Computed values

Task: estimate the PBEsol on r2SCAN+rVV10 geometries result for a T-phase (P42/nmc) HfO2 (001) film with 6 layers of metal ions and vacuum on both sides (top and bottom surfaces each with 1 O swapped for as many NH per 25 Å², Miller indices of the 3.6 × 3.6 × 5.2 Å cell) (remark: not checked against measurements; the bare film is only metastable; it may have no barrier to the lower form; only metastable).
Answer: total-energy change per substitution of NH for O on the bare film, with uptake of NH3 and release of H2O (negative when energetically favoured) 0.932 eV

Task: estimate the transition-state theory with Eckart tunneling on PBE0-D3(BJ)//ωB97X-D3(BJ) result for MoCl4F + HF → MoCl3F2 + HCl (gas-phase protonolysis) (remark: the same calculation in ωB97M-V missed its lab check on rates).
Answer: log₁₀ of the second-order rate constant (cm³ molecule⁻¹ s⁻¹) in the infinite-pressure limit at 100 °C -15.3, log₁₀ of the second-order rate constant (cm³ molecule⁻¹ s⁻¹) in the infinite-pressure limit at 200 °C -14.8, log₁₀ of the second-order rate constant (cm³ molecule⁻¹ s⁻¹) in the infinite-pressure limit at 300 °C -14.5 and log₁₀ of the second-order rate constant (cm³ molecule⁻¹ s⁻¹) in the infinite-pressure limit at 400 °C -14.2

Q: What does PBEsol on HSE06 geometries give for the point defect S_O in monoclinic O2Zr (space group #14) (charge +1, spin 1/2, on the O site with 3 Zr at a mean 2.09 Å, about C1 symmetry, nucleus: Zr with 6 O at 2.06 to 2.27 Å and 1 S at 2.45 Å, 2.45 Å from the atom with the most spin) (remark: this charge is never the stable one; the sign means little, as η is near 1)?
A: The quadrupolar coupling constant of ⁹¹Zr is 34.7 MHz.

Task: estimate the RPBE at r2SCAN's lattice result for Na on Al's site in α-Al2O3 (space group R-3c) (charge -2, C3 symmetry).
Answer: mean Na–O distance (defect Na to 3 O neighbours) 2.021 angstrom

Task: estimate the DD-PBE0 on HSE06 geometries result for the Fe_Ga-P_N associate in GaN (charge +1, spin 2, about C3v symmetry, nucleus: Fe with 3 N at 1.91 Å and 1 P at 2.22 Å, part of the defect and with the most spin) (remark: may be spin-contaminated).
Answer: spin density integrated over the atom's Voronoi cell 3.532 electrons

Q: What does optB88-vdW//rev-vdW-DF2 give for H elimination from adsorbed Rh(hfac)(CO)2, Rh(hfac)(CO)2* → Rh(CF3C(O)CC(CF3)O)(CO)2* + H*, on Rh(111) at an O precoverage of 7.6 nm⁻² (1.57 nm² cell, hfac: hexafluoroacetylacetonate) (remark: the same calculation in rev-vdW-DF2 missed its lab check on clean surfaces' barriers; the layer has a lower arrangement that the search missed; the barrier may be too high, as the path starts above the reactants' lowest state; the surface itself rearranges; the layer rearranges into a higher form than its reference, and a lower one may exist; the search may have missed a lower arrangement of the layer)?
A: The transition-state energy relative to the gas-phase reactant is 0.51 eV and the coverage-induced shift of the transition-state energy from its clean-surface value, both relative to the gas phase is 2.44 eV.

Q: What does r2SCAN+rVV10 give for the ligand transfer F* + AlCl3 → Cl* + AlFCl2, which hands Cl to a top Al atom (originally bonded to 4 F and 2 O) on amorphous AlOF (1.39 nm² cell) (remark: one site of one small amorphous model; the starting site has a lower form)?
A: The equilibrium length of the newly formed Cl-Al bond in the optimized product structure is 2.60 angstrom.

Task: estimate the ωB97M-V/SMD//B3LYP-D4 result for the Si-O bond-breaking step in wet etching of low-k SiCOH (modeled by the Si(CH3)(OH)2-OSiH3 cluster) by HF in water (4 additional explicit water molecules, 1 M etchant, associative mechanism) (remark: this method missed its lab check).
Answer: Gibbs free energy of the reactant complex relative to the separated reactants at 25 °C 19.4 kJ/mol, ΔG of TS1 for Si-F bond formation at 25 °C with respect to the separate reactants 66.7 kJ/mol, ΔG(INT1, adduct) at 25 °C relative to separated reactants 56.4 kJ/mol, G_rel of intermediate 2 (adduct, 25 °C, reference: reactants at infinite separation) 47.8 kJ/mol and Gibbs energy ΔG of the post-reactive complex relative to the reactants at infinite separation (25 °C) 11.0 kJ/mol

Task: estimate the DD-PBE0 on HSE06 geometries result for C on Si's site next to interstitial K in alpha-quartz SiO2 (space group P3221) (charge 0, spin 1/2, about C1 symmetry, nucleus: Si with 4 O at 1.60 to 1.62 Å, 2.86 Å from the atom with the most spin).
Answer: spin density integrated over the atom's Voronoi cell 0.015 electrons

Q: What does DFT-HSE06 give for Mg on C's site next to N on C's site in C (space group Fd-3m) (charge 0, spin 1/2, about Cs symmetry, nucleus: C with 3 C at 1.48 to 1.49 Å and 1 Mg at 1.84 Å, 3.0 Å from the atom with the most spin, mean of 2 alike)?
A: The A_iso(¹³C) is 15.3 MHz, the anisotropic ¹³C HFC A_aniso (A∥ = A_iso + 2A_aniso) is 9.86 MHz, the spin density integrated over the atom's Voronoi cell is 0.077 electrons, the atomic s spin population ρs (PAW sphere) is 0.004 electrons and the p-projected spin magnetization within the atom's PAW sphere is 0.051 electrons.

Q: What does HISS give for an N vacancy with added Cl near the Al2O3/Al0.25Ga0.75N(0001) interface (1.5 Å from the Al2O3/Ga-face Al0.25Ga0.75N(0001) interface (interface 1), on the Al0.25Ga0.75N side) (remark: one site in one model; the same calculation in HSE06 missed its lab check)?
A: The Et − Ev (+2/0), Al0.25Ga0.75N is 3.97 eV.

Task: estimate the r2SCAN ΔSCF on r2SCAN+rVV10 geometries result for a C atom (bonded to 2 H, O and C) of intact adsorbed EtOH on bare Pd(111) (coverage 0.95 per nm²) (remark: not checked against measurements).
Answer: core-level C 1s binding-energy shift (relative to C bonded to 2 H, O and C in gaseous EtOH, after adding the adsorbate-free surface's work function) -1.14 eV, initial-state part of the C 1s shift (relative to C bonded to 2 H, O and C in gaseous EtOH, after adding the adsorbate-free surface's work function) 1.28 eV and final-state (screening) part of the C 1s shift (relative to C bonded to 2 H, O and C in gaseous EtOH, after adding the adsorbate-free surface's work function) -2.42 eV

Task: estimate the PBE0-D3(BJ)//ωB97X-D3(BJ) result for the gas-phase abstraction Pt(CH3)3Cp + Cl → Pt(CH2)(CH3)2Cp + HCl (remark: the same calculation in ωB97M-V missed its lab check on transition metals' reaction enthalpies).
Answer: enthalpy of reaction at 298 K -20.2 kJ/mol

Task: estimate the HSE06 on r2SCAN+rVV10 geometries result for Hf0.5Zr0.5O2 in the tetragonal P42/nmc structure with Ho replacing 12.5% of the cations, charge-balanced by vacancies on 3.12% of the O sites (fully relaxed Hf14Zr14Ho4O62 supercell, one special quasi-random structure) (remark: not checked against measurements; 4f levels left out).
Answer: highest occupied level relative to that of the polar Pca2_1 phase, aligned at the anions -0.07 eV and ΔEC relative to the polar Pca21 phase (aligned at the anions) 0.27 eV

Q: What does DFT-r2SCAN give for an O atom (neighbours Zn at 1.97 Å (which has 4 O), In at 2.09 Å (5 O), In at 2.16 Å (4 O), In at 2.39 Å (6 O); 3.8 Å from the defect) at an O vacancy (charge +1; the missing O was bonded to 2 In, 1 Ga and 1 Zn; nearest metals Ga at 2.2 Å, Zn at 2.2 Å, In at 2.4 Å, In at 2.7 Å and In at 3.2 Å) in amorphous InGaZnO_x (In/Ga/Zn molar ratio 2/1/1) (remark: a learned potential made the glass; this form is never the stable one in HSE06)?
A: The s contribution to the local spin moment in the PAW sphere is 0.011 electrons and the p-projected spin density integrated over the atomic PAW sphere is 0.107 electrons.

Task: estimate the r2SCAN-D4/SMD//B3LYP-D4 result for the aqueous cleavage of the Si-O bond of Si(OH)2-O in the ring Si(OH)2O(SiH2O)3 (a cluster model of SiO2) by H3PO4 with H3O⁺ (3 further explicit waters, etchant at 1 mol/L, its parts already together, associative path) (remark: this method missed its lab check).
Answer: Gibbs free energy of the reactant complex relative to the separated reactants at 25 °C 28.2 kJ/mol, Gibbs free energy of the first transition state (Si-O bond formation and H transfer) relative to the separated reactants at 25 °C 67.1 kJ/mol, ΔG(INT1, adduct) at 25 °C relative to separated reactants 51.7 kJ/mol, G_rel of intermediate 2 (adduct, 25 °C, reference: reactants at infinite separation) 59.7 kJ/mol, free energy of TS3 with respect to the isolated reactants at 25 °C for Si–O bond cleavage with 2 hydrogen transfers 65.2 kJ/mol and Gibbs energy ΔG of the post-reactive complex relative to the reactants at infinite separation (25 °C) 34.7 kJ/mol

Q: What does PBEsol on HSE06 geometries give for the Mg_Zn-W_In associate in GaInO4Zn (space group #10) (Ga and Zn ordered in rows, charge +1, spin 1, on the In site with 6 O at a mean 2.19 Å, about C1 symmetry, nucleus: Zn with 4 O at 1.96 to 2.04 Å, 3.55 Å from the atom with the most spin) (remark: sensitive to the k-mesh)?
A: The CQ(⁶⁷Zn) is 7.63 MHz and the spin density integrated over the atom's Voronoi cell is 0.002 electrons.

Task: estimate the DFT-r2SCAN result for Cl on Te's site next to In on Cd's site in zinc-blende CdTe (space group F-43m) (charge 0, C3v symmetry).
Answer: mean bond length d_Cl–Cd from the defect Cl to its 3 nearest Cd atoms (64-atom host supercell, 1×1×1 k-mesh) 2.752 angstrom and net spin magnetic moment 0 μB

Q: What does r2SCAN with HSE06 band edges give for the point defect Si_O in cubic La2O3 (space group #206) (remark: r2SCAN misplaces the host's 4f levels; an unsure finite-size correction; the host's gap may be too narrow; the carriers probably lie mostly on the host's atoms)?
A: The trap level Et − Ev (6+/5+) is 2.39 eV, the trap depth Ec − Et (6+/5+) is 2.54 eV, the trap level Et − Ev (4+/3+) is 3.16 eV and the trap depth Ec − Et (4+/3+) is 1.76 eV.

Task: estimate the r2SCAN on r2SCAN+rVV10 geometries result for one He atom in As2Se3 with an amorphous structure (lowest-energy solute site in one amorphous cell, centred 3.2 Å from the nearest atom of the solute-free host, minimum solute–host separation r(He–As) = 3.24 Å) (remark: not checked against measurements; a learned potential made the glass).
Answer: solution energy (relative to the free gas, negative if bound) 0.03 eV

Task: estimate the DFT-PBEsol result for the band of the symmetric N-H stretch of weakly hydrogen-bonded NH2 bonded to Hf and Si (one mode per cell) at the reacting site after the step N-H* + HfCl4 → N-HfCl3* + HCl on β-Si3N4(0001) with 6.0 NH2 and 6.0 NH per nm² (1.5 nm² cell) (remark: not checked against measurements; the product may have lower forms; rough, from few k-points).
Answer: integrated IR absorption intensity per cell, summed over both in-plane polarisations 200 km/mol

Q: What does RPBE//rev-vdW-DF2 give for the reaction HCHO* → HCO* + H* on Mo(110) precovered with 12.5 CO per nm² (1.12 nm² cell) (remark: the barrier may be too high, as the path starts above the reactants' lowest state; any barrier to entering the layer is left out)?
A: The transition-state energy relative to the gas-phase reactant is 1.28 eV.

Task: estimate the r2SCAN+rVV10 result for antipolar orthorhombic (Pbca) Hf0.5Zr0.5O2 with Y on 6.25% of the cation sites and W on 3.12% of the cation sites (stress-free, one quasi-random Zr15Hf14Y2WO64 cell) (remark: not checked against measurements).
Answer: ΔE relative to the polar Pca2_1 phase -16.5 meV per formula unit

Task: estimate the CCSD(T)//ωB97X-D3(BJ) result for the gas-phase dissociative electron attachment e⁻ + Mg(NMe2)2 → Mg(NMe2)⁻ + NMe2 (remark: not checked against measurements).
Answer: reaction threshold energy from thermochemistry at 0 K 1.75 eV

Q: What does LAK on r2SCAN geometries give for heavily lead-doped InP (F-43m, 1.2×10²¹ dopant atoms/cm³ on 6.25% of the indium sites) (periodically arranged neutral impurities, cell dimensions from r2SCAN+rVV10 for the undoped crystal, no spin-orbit interaction) (remark: not checked against measurements; its carriers are neither clearly free nor bound)?
A: The mag. moment/dopant is 0.99 μB, the local magnetization on Pb is 0.16 μB and the magnetic moment on the neighbours of Pb is 0.47 μB.

Q: What does PBEsol on r2SCAN geometries give for the neutral point defect V_Rh in RhSi (space group #62) (remark: not checked against measurements)?
A: The E_form vs. elemental bulk Rh is 2.87 eV.

Q: What does rev-vdW-DF2 give for the band of the W-F stretch of F bonded to Ru and W (the higher in wavenumber of 2 such; one mode per cell) at the reacting site after the step WF6 → WF5* + F* on bare Ru(0001) (1.0 nm² cell) (remark: not checked against measurements; the product may have lower forms)?
A: The IR intensity per cell with the field normal to the surface is 0.0 km/mol.

Task: estimate the PBE0-D3(BJ)/SMD//B3LYP-D4 result for the aqueous oxidation of the Ga-Sb bond of Ga(OH)2(H2O)-SbH2 (a cluster model of GaSb) by Br2 (3 further explicit waters, etchant at 1 mol/L, multistep oxidation) (remark: this method missed its lab check; includes the metal's uptake of water; the metal may hold too few waters).
Answer: Gibbs free energy of Int-1 referenced to reactants at infinite separation, bond whole, oxidant cleaved, no new group besides water on the metal, T = 25 °C -178.6 kJ/mol, ΔG of INT2 relative to the separated reactants (bond intact, oxidant cleaved, no new non-water ligand on the metal, 25 °C) -214.7 kJ/mol and Gibbs energy ΔG of the post-reactive complex relative to the reactants at infinite separation (25 °C) -269.8 kJ/mol

Q: What does r2SCAN+rVV10 give for one H2 molecule in amorphous In2O3 (at one cell's lowest site, centred 2.22 Å from the nearest atom of the undisturbed glass, closest contact H to O 2.10 Å, at rest) (remark: a learned potential made the glass; for the intact gas, which may also react with the glass)?
A: The QTAIM charge of the molecule is -0.02 e, the intramolecular bond distance is 0.755 angstrom, the displacement of the most displaced atom of the amorphous host is 0.13 angstrom and the glass strain energy is 0.08 eV.

Measurements on undoped Al3Ti (phase not stated) find a band gap of 0 eV (metallic, no gap).
Task: estimate the RPBE on rescaled r2SCAN geometries result for a free-standing 0.47 nm diameter [110] nanowire of Al3Ti (space group #139) (tI8 D0₂₂ lattice, 6 atoms per period along the axis, as Al4Ti2) (remark: partly reconstructed from the ideal cut).
Answer: calculated electronic band gap 0.20 eV

Task: estimate the transition-state theory on ωB97M-V//r2SCAN+rVV10 result for the etch step CF3I(g) → CF2 (near the surface, with no covalent bond to it) + F (on 1 Si) + I (on 1 C and 1 Si) (CF3I breaking its C-I bond) on adsorbate-free 4H-SiC(11-20) (surface area of 1.07 nm² per cell) (remark: not checked against measurements).
Answer: lg(r/s⁻¹) per free surface site at 600 °C, starting from the gas at a pressure of 1 Torr 3.3, log10 k_ads→TS (s⁻¹) at 25 °C, adsorbed state as reactant 5.3, log10 k_ads→TS (s⁻¹) at 250 °C, adsorbed state as reactant 8.2 and log10 k_ads→TS (s⁻¹) at 600 °C, adsorbed state as reactant 9.9

Q: What does r2SCAN ΔSCF on r2SCAN+rVV10 geometries give for an Al atom (in C2H6Al; bonded to 2 C, and to 3 O of the surface) of the adsorbed product of the step O-H* + AlMe3 → O-AlMe2* + CH4 on hydroxylated β-Ga2O3(010), with 5.8 terminal OH and 5.8 bridging OH per nm² (coverage 0.73 per nm²) (remark: not checked against measurements; the product may have lower forms)?
A: The Al 2p3/2 binding energy shift relative to Al bonded to 3 C in gas-phase trimethylaluminum is -1.66 eV, the ground-state (initial-state) contribution to the Al 2p3/2 binding-energy shift relative to Al bonded to 3 C in gaseous AlMe3 is -0.44 eV and the final-state term of the Al 2p3/2 CLS (total minus initial-state part) relative to Al bonded to 3 C in gaseous AlMe3 is -1.22 eV.